transition-state theory with Eckart tunneling on CCSD(T)//ωB97X-D3(BJ) run on gas-phase oxidative addition Rh(C2H4)Cp + CH4 → RhH(C2H4)(CH3)Cp (remark: the same calculation in ωB97M-V missed its lab check on rates; may be far slower at low pressure; its basis overbinds saddles with such heavy atoms, so the barrier is probably too low) finished: common logarithm of the high-pressure limiting rate coefficient in cm³ molecule⁻¹ s⁻¹ at 100 °C = -12.1, common logarithm of the high-pressure limiting rate coefficient in cm³ molecule⁻¹ s⁻¹ at 200 °C = -12.3, common logarithm of the high-pressure limiting rate coefficient in cm³ molecule⁻¹ s⁻¹ at 300 °C = -12.4, common logarithm of the high-pressure limiting rate coefficient in cm³ molecule⁻¹ s⁻¹ at 400 °C = -12.4
RPBE//r2SCAN+rVV10 run on clean (100) surface of TiN, reaction ZnEt2 → C4H9Zn* + H* (by C-H scission, with the H going to the surface's N; ZnEt2 = diethylzinc), 1.16 nm² of surface per supercell (remark: not checked against measurements; the product is barely a minimum) finished: ΔE_rxn (separated reactants → adsorbed products) = 1.87 eV
transition-state theory on r2SCAN+rVV10 run on OH-terminated wz-CoO(0001), 5.7 bridge-bonded OH per nm², a model for cobalt's native oxide, reaction pyridine → C5H4N* + H* (by C-H scission), surface cell area 1.40 nm², p = 10 Pa (remark: this method missed its lab check on sticking probabilities; a lower path may exist; other bonds change too) finished: log10(k_−1/s⁻¹) for the reverse step at 250 °C = 8.5
ωB97X-D3(BJ) run on pre-reactive complex for the silylation reaction AlCl₃ + SiHCl₃ → Al(SiCl₃)Cl₂ + HCl in the gas phase, spin-zero state finished: entropy with respect to the infinitely separated reactants (298 K, 1 bar) = -147.9 J/(mol K), Al–Cl bond length (additional bond between the reactants) = 2.45 Å, MBO(Al–Cl) for the additional bond between reactants 1 and 2 = 0.43, Σq_Hirshfeld (atoms of reactant 1) = -0.24 e
transition-state theory on rev-vdW-DF2//r2SCAN+rVV10 run on clean copper (111) surface, reaction HfCp(NMe2)3 → C11H22HfN3* + H* (by C-H scission; HfCp(NMe2)3 = (cyclopentadienyl)tris(dimethylamido)hafnium) at a full inhibitor layer of pyridine (bound by pyridine → C5H4N* + ½ H2; 4.7 per nm²), surface cell area 1.48 nm², p = 10 Pa (remark: not checked against measurements; a product has no bond to the surface, and might desorb; the inhibitors move aside, over an unknown barrier; with estimated vibrations) finished: log10(k_−1/s⁻¹) for the reverse step at 250 °C = 0.2
HISS run on O-vacancy defect near the interface of an amorphous SiO₂ film on amorphous InGaZnO₄, 2.2 Å into the a-InGaZnO₄ from interface 1 (remark: one site in one model; the glass itself may hold the carrier; a lower structure may be missing; the same calculation in HSE06 missed its lab check) finished: thermodynamic charge-state transition energy (+2/0) measured from the valence band top of amorphous InGaZnO₄ = 3.15 eV
HSE06 hybrid DFT run on O-vacancy defect near the interface of an amorphous Al₂O₃ film on amorphous InGa₃Zn₂O₈, at a depth of 1.2 Å in amorphous Al₂O₃ from interface 2, 3-fold coordinated by Al (remark: one site in one model; shallow levels aren't counted; a nearby site is lower; a lower state of another sort isn't counted; a lower structure may be missing) finished: only stable charge state within the gap of amorphous InGa₃Zn₂O₈ = 2 e
HSE06 hybrid DFT run on Si, substitutional Au dopant next to interstitial F, charge 0, spin 1, about Cs symmetry, nucleus: Si with 4 Si at 2.36 Å, 3.71 Å from the atom with the most spin, mean of 4 alike (remark: the ground state is unsure) finished: net spin within the atom's Voronoi cell = 0.023 electrons, s-orbital spin population in the atom's PAW sphere = 0.002 electrons, spin-up minus spin-down p occupation in the atom's PAW sphere = 0.008 electrons, atomic d spin population ρ_d (PAW sphere) = 0.001 electrons
r2SCAN+rVV10 run on Y,F-codoped polar orthorhombic HfO₂ (Pca2₁) with Y on 12.5% of cation sites and F on 6.25% of anion sites, fully relaxed, one Hf₂₈Y₄O₆₀F₄ special quasirandom structure (SQS), single-domain, x_1 along the long axis and x_3 along P, with P referenced to fluorite (remark: not checked against measurements) finished: elastic stiffness C44 = 88 GPa, elastic stiffness C55 = 90 GPa, elastic stiffness C66 = 125 GPa
ωB97M-V//PBE0-D3(BJ) run on the gas-phase reaction Hf(iPr)(NMe2)3 → HfH(NMe2)3 + propene (remark: not checked against measurements) finished: ΔH^‡(298 K), single step = 135.6 kJ mol⁻¹, single-step Gibbs free energy barrier at 298 K and 1 bar = 140 kJ mol⁻¹, single-step Gibbs free energy barrier at 500 K and 1 bar = 142 kJ mol⁻¹, single-step Gibbs free energy barrier at 700 K and 1 bar = 145 kJ mol⁻¹
vdW-DF2 run on AlCl₃ adsorbate on the clean (0001) surface of ruthenium, molecular adsorption, coverage 0.99 nm⁻² (remark: the same calculation in r2SCAN+rVV10 missed its lab check; at best metastable, as a reacted form is lower in r2SCAN+rVV10) finished: E_ads (vs. ½ Al₂Cl₆) = -1.04 eV
ωB97M-V//r2SCAN+rVV10 run on LiF(100) slab, reaction Li* + F* + HNMe2(g) → Li vacancy + Li(NMe2)(g) + HF(g) at a top Li atom (originally bonded to 5 F), periodic surface cell, 1.18 nm² in area (remark: r2SCAN+rVV10 missed its lab check on which materials etch) finished: overall reaction energy per removed atom = 5.80 eV
DD-PBE0 on HSE06 geometries run on monoclinic InGaZnO₄ (P2/m), Hf-for-In substitution next to a Zn vacancy, Ga and Zn ordered in rows, charge 0, spin 1/2, on the In site with 6 O at a mean 2.19 Å, about C1 symmetry, nucleus: Ga with 4 O at 1.84 to 1.88 Å, 2.42 Å from the atom with the most spin (remark: this charge is never the stable one; the isotropic part lacks core polarization) finished: A_iso(⁶⁹Ga) = -55.4 MHz, b(⁶⁹Ga) (axial hf term, A∥ = a + 2b) = 1.03 MHz
r2SCAN meta-GGA run on monoclinic Ga₂O₃, Te-for-O substitution, O sublattice position coordinated by 3 Ga atoms, mean separation 1.91 Å, total spin magnetization 0 μB (charge state +2), 1 μB (charge state +1) (remark: a lower electronic state was found; one charge is never the lowest (negative U); from an extrapolated curve; such barriers missed their lab check, and real ones can be far lower) finished: classical thermal barrier for electron capture from the 1D configuration-coordinate model, starting charge state +2 = 0.00 eV, Marcus barrier for electron capture in charge state +2 = 0.00 eV
RPBE on r2SCAN geometries run on Au (Fm-3m), Hf on Au's site at the top of the slip by 1/6[11-2] on (111) (remark: not checked against measurements) finished: ΔE_seg (site adjacent to the fault plane, nearest position, negative = segregation favored) = 0.061 eV, ΔE_seg (most favorable site near the fault, negative = segregation favored) = -0.007 eV
r2SCAN on HSE06 geometries run on sapphire (Al₂O₃), N-for-O substitution next to an Al vacancy, charge -1, spin 1/2, about C1 symmetry, nucleus: Al with 5 O at 1.76 to 2.10 Å and 1 N at 2.01 Å, 2.01 Å from the atom with the most spin finished: ²⁷Al C_Q = 5.64 MHz, net spin within the atom's Voronoi cell = -0.006 electrons
RPBE + defect scattering theory run on cubic IrAl (Pm3̄m), interstitial O (remark: not checked against measurements; spin-orbit coupling would change it) finished: residual resistivity increase per at.% of defects, dilute limit = 25.5 μΩ cm per at.%
DFT (PBEsol) run on wurtzite GaN with 8.33% Y on the cation sublattice, (0001) film under -2% biaxial strain, one quasirandom Ga₄₄Y₄N₄₈ supercell, lowest of the unconstrained polarization-reversal paths found, 48 f.u. reversed (remark: not checked against measurements) finished: barrier height for polarization switching = 101.1 meV per formula unit
RPBE + harmonic transition-state theory on rescaled r2SCAN geometries and vibrations run on single H atom inserted into amorphous Ta₅₀N₃₂O₁₈, averaged over cells, tunneling neglected (remark: not checked against measurements; for H in metallic glasses such barriers are mostly above the measured ones; a learned potential made the glass; may be off by several orders of magnitude) finished: log₁₀ D (D in m²/s) at 25 °C = -25.3, log₁₀ D (D in m²/s) at 100 °C = -21.5, log₁₀ D (D in m²/s) at 400 °C = -14.7
HSE06 ΔSCF on r2SCAN+rVV10 geometries run on fluorinated bixbyite In2O3(111), with 10.1 F per nm², surface In atom (bonded to 4 F and 3 O; 2.1 Å below the surface's top heavy atom) (remark: its lab check passed, but had no case like this; one of several forms of this termination) finished: In 3d5/2 chemical shift referenced to the substrate's own In 3d5/2 line = 1.06 eV
ωB97M-V//ωB97X-D3(BJ) run on gas-phase elimination of atomic fluorine from IrF₅⁺ yielding IrF₄⁺ (remark: not checked against measurements; includes a large, rough spin-orbit shift; a ground state's spin is unsure) finished: 0 K dissociation energy = 1.87 eV
r2SCAN meta-GGA run on O vacancy near the amorphous Al₂O₃/β-Ga₂O₃(2̄01) interface, 4.4 Å into the amorphous Al2O3 from interface 2, at a site bonded to 3 Al, Fermi level at the VBM of β-Ga2O3, against O2 molecules (remark: one site in one model; a nearby site is lower; a lower state of another sort isn't counted; a lower structure may be missing; not checked against measurements) finished: defect formation energy in charge state +2 = -0.06 eV
r2SCAN on r2SCAN+rVV10 geometries run on adsorbate-free Mo(110), C atom (in C4H10Ga; bonded to 3 H and C; C-C 1.52 Å) of reacted GaEt3 (split into C4H10Ga (on Mo) and C2H5 (on Mo)), coverage = 0.89/nm2 (remark: other products may be lower) finished: C Bader charge (ground state) = 0.03 e, net Bader charge of the core-ionized carbon atom, core-hole charge included = -1.10 e, screening electrons gained by the adsorbate with the core hole (Bader count, which overstates charge transfer) = 0.63
r2SCAN-D4//ωB97X-D3(BJ) run on protonolysis reaction AlF₃(g) + HCOOH(g) → Al(HCOO)F₂(g) + HF(g) finished: ΔH_r(T = 298 K) = -36.7 kJ mol⁻¹
r2SCAN+rVV10 run on Ca-doped m-Hf₀.₅Zr₀.₅O₂ (P21/c), 3.12 cat% Ca, with 1.56% compensating O vacancies, -1% biaxial strain relative to the polar phase's (001) plane, lowest-energy orientation for this phase, one Zr₁₆Hf₁₅CaO₆₃ SQS cell (remark: not checked against measurements) finished: shortest edge length of the pseudo-cubic unit cell = 4.994 Å, second-longest pseudocubic lattice parameter = 5.200 Å, longest pseudocubic axis = 5.320 Å
transition-state theory on ωB97M-V//PBE0-D3(BJ) run on gas-phase reaction Rh(acnac)3 + NH3 → Rh(NH2)(acnac)2 + Hacnac, acnac: 4-methylamino-3-penten-2-onato (remark: not checked against measurements; the saddle lies below the separated products; the barrier from the reactants' complex may be much higher) finished: base-10 logarithm of the per-molecule reaction rate in s⁻¹ at 200 °C and p(co-reactant) = 100 Pa = -6.0, base-10 logarithm of the per-molecule reaction rate in s⁻¹ at 300 °C and p(co-reactant) = 100 Pa = -3.1, base-10 logarithm of the per-molecule reaction rate in s⁻¹ at 400 °C and p(co-reactant) = 100 Pa = -2.1
LAK on r2SCAN geometries run on Sn-doped InGaZnO₄ (R3m, 6.25% of Ga sites, 7.7×10²⁰ cm⁻³), crystalline, separate Ga and Zn layers, periodic dopants (q = 0), undoped r2SCAN cell, w/o SOC (remark: the same calculation in HSE06 missed its lab check) finished: computed E_g(charged) − E_g(neutral) for the undoped host with as many extra electrons in jellium = 0.010 eV, upward shift of the absorption onset energy (pristine host, same electron density, uniform neutralising background) = 0.990 eV, optical mass m_opt with the donors replaced by host atoms and jellium at the same free-electron count = 0.393 m₀, unscreened plasma energy ħω_p of the undoped host at the same electron density in jellium = 1.64 eV
HSE06 ΔSCF on r2SCAN+rVV10 geometries run on amorphous SiO₂ surface with Si-CH₃ species at an areal density of 4.1 nm⁻², C atom (in a molecule with no bond to the surface; bonded to 2 H, O and C; one of 3 alike) of intact adsorbed (3-aminopropyl)triethoxysilane, coverage = 0.69/nm2 (remark: its lab check passed, but had no case like this; one small patch, and a learned potential made the glass) finished: binding energy E_b of the carbon 1s level with respect to the vacuum level of the surface without adsorbates (calibrated to one measured line) = 291.63 eV
DFT (PBEsol) run on S at the asymmetric 82° grain boundary (-1 3 -2)/(-1 0 1) in C54 TiSi2, lowest arrangement found, 4.97 solute atoms per nm², with a the shortest axis and c the longest (remark: not checked against measurements; the solute changed the boundary's structure; a lower structure may exist) finished: mean segregation energy E_seg per solute atom referenced to the lowest-energy site in bulk TiSi₂ (negative = favorable) = -2.93 eV
harmonic transition-state theory on RPBE//rev-vdW-DF2 run on splitting of CH₃CH(CH₃)NCHCNC(CH₂)CH₃* into CH₃CH(CH₃)NCHC* and CH₃C(CH₂)N* on the NiSi₂(111) surface with silicon as the outermost layer finished: log10 of the rate constant of the forward reaction in s⁻¹ at 200 °C = 2.2, log10 of the rate constant of the forward reaction in s⁻¹ at 300 °C = 4.1, log10 of the rate constant of the forward reaction in s⁻¹ at 400 °C = 5.5, log10 of the reverse reaction rate per site in s⁻¹ at unit coverages and 300 °C = 2.7
optB88-vdW//r2SCAN+rVV10 run on amorphous TiO₂ film surface with an areal OH density of 4.1/nm², reaction MoCl5 → MoCl4* + Cl* at a full inhibitor layer of acetylacetone (enol) (bound by Hacac + OH* → C5H7O2* + H2O; 2.0 per nm²), less one molecule per cell,, 1.46 nm² of surface per supercell (remark: not checked against measurements; one patch of a glass that a learned potential made) finished: ΔE_rxn (separated reactants → adsorbed products) = -1.50 eV
scalar-relativistic PBE0 run on Se + Se system (two neutral atoms in free space), lowest-lying state found, measured from the free-atom dissociation limit (remark: not checked against measurements) finished: interatomic potential energy U(r) at r = 1.2 Å = 55.68 eV, interatomic potential energy U(r) at r = 1.3 Å = 35.06 eV, interatomic potential energy U(r) at r = 1.4 Å = 21.10 eV, interatomic potential energy U(r) at r = 1.5 Å = 11.72 eV, interatomic potential energy U(r) at r = 1.6 Å = 5.519 eV, interatomic potential energy U(r) at r = 1.8 Å = -1.012 eV